Simulation summary

crystal  case  theory  remark  result
aqueous oxidation of the Si-H bond of SiH(CH3)2-H (a cluster model of hydrogen-rich SiC or SiCO) by H2O2  3 further explicit waters, etchant at 1 mol/L, one-step oxidation  PBE0-D3(BJ)/SMD//B3LYP-D4  this method missed its lab check; the change with temperature is unreliable  decadic logarithm of the Eyring–Polanyi rate per bond in s⁻¹ at 80 °C with etchant at 1 mol dm⁻³ -9.2
the aqueous cleavage of the Si-Si bond of SiH(SiH3)F-SiH3 (a cluster model of silicon) by water (helped by H3PO4)  3 further explicit waters, etchant at 1 mol/L, associative path  LC-ωPBE-D3(BJ)/SMD//B3LYP-D4  this method missed its lab check; the change with temperature is unreliable  decadic logarithm of the Eyring–Polanyi rate per bond in s⁻¹ at 80 °C with etchant at 1 mol dm⁻³ -5.9; decadic logarithm of the Eyring–Polanyi rate per bond in s⁻¹ at 160 °C with etchant at 1 mol dm⁻³ -4.2
H$_{2}$O$_{2}$/F⁻-mediated oxidation of the Ge-Ge bond of GeH$_{2}$(GeH$_{3}$)-GeH$_{3}$ (cluster model for Ge) in water  3 further explicit waters, etchant at 1 mol/L, its parts already together, one-step oxidation  r2SCAN-D4/SMD//B3LYP-D4  this method missed its lab check; the change with temperature is unreliable; another saddle is lower in this method; ωB97M-V's barriers for Ge and SiGe are far above those from measured etch rates  base-10 logarithm of the per-bond Eyring rate in s⁻¹ at 80 °C and a pre-associated etchant concentration of 1 mol L⁻¹ -7.4
the aqueous cleavage of the Si-N bond of Si(NH2)3-NH2 (a cluster model of silicon nitride) by OH⁻  2 further explicit waters, etchant at 1 mol/L, associative path  ωB97M-V/C-PCM//B3LYP-D4  this method missed its lab check; the change with temperature is unreliable; ωB97M-V's Si-N barriers are far below those from measured etch rates  decadic logarithm of the Eyring–Polanyi rate per bond in s⁻¹ at 80 °C with etchant at 1 mol dm⁻³ 1.2
H$_{3}$O⁺-promoted acid hydrolysis of the B–O bond of the B(OH)$_{2}$–OSi(OH)$_{3}$ cluster in water (model of borosilicate glass)  2 further explicit waters, etchant at 1 mol/L, associative path  ωB97M-V/C-PCM//B3LYP-D4  this method missed its lab check; the change with temperature is unreliable; probably too high, as the hydronium must stay beside the bond  decadic logarithm of the Eyring–Polanyi rate per bond in s⁻¹ at 80 °C with etchant at 1 mol dm⁻³ 1.7; decadic logarithm of the Eyring–Polanyi rate per bond in s⁻¹ at 160 °C with etchant at 1 mol dm⁻³ 2.1
Zr–O bond cleavage in Zr(OH)$_{3}$-OZr(OH)$_{3}$ (a cluster model of ZrO$_{2}$) by HF$_{2}$⁻ in aqueous solution  1 further explicit water, etchant at 1 mol/L, a path on which the metal first binds the new group  PBE0-D3(BJ)/SMD//B3LYP-D4  this method missed its lab check; the change with temperature is unreliable; the metal has fewer neighbors than in many solids, so may react far more easily than its film; the metal may hold too few waters; with so few waters the barrier may be far off; ωB97M-V's barriers on metals are below measured ones; forms with a further bridge, which can be much lower, were left out  decadic logarithm of the Eyring–Polanyi rate per bond in s⁻¹ at 80 °C with etchant at 1 mol dm⁻³ 4.7
Si–O bond cleavage in Si(OH)$_{3}$-OHf(OH)$_{3}$ (hafnium silicate cluster model) by H$_{3}$PO$_{4}$ in aqueous solution  3 further explicit waters, etchant at 1 mol/L, associative path  r2SCAN-D4/SMD//B3LYP-D4  this method missed its lab check; the change with temperature is unreliable; the metal has fewer neighbors than in many solids, so may react far more easily than its film; the metal may hold too few waters; forms with a further bridge, which can be much lower, were left out  decadic logarithm of the Eyring–Polanyi rate per bond in s⁻¹ at 80 °C with etchant at 1 mol dm⁻³ 1.1; decadic logarithm of the Eyring–Polanyi rate per bond in s⁻¹ at 160 °C with etchant at 1 mol dm⁻³ 3.2
aqueous scission of the tungsten–oxygen bond in WO$_{2}$(OH)-OWO$_{2}$OH (a molecular model for WO$_{3}$) by HF in the presence of H$_{3}$O⁺  3 further explicit waters, etchant at 1 mol/L, its parts already together, a path on which the metal first binds the new group  PBE0-D3(BJ)/SMD//B3LYP-D4  this method missed its lab check; rough, as its top isn't a saddle; the metal has fewer neighbors than in many solids, so may react far more easily than its film; the metal may hold too few waters; ωB97M-V's barriers on metals are below measured ones; forms with a further bridge, which can be much lower, were left out  base-10 logarithm of the per-bond Eyring rate in s⁻¹ at 25 °C and a pre-associated etchant concentration of 1 mol L⁻¹ 5.1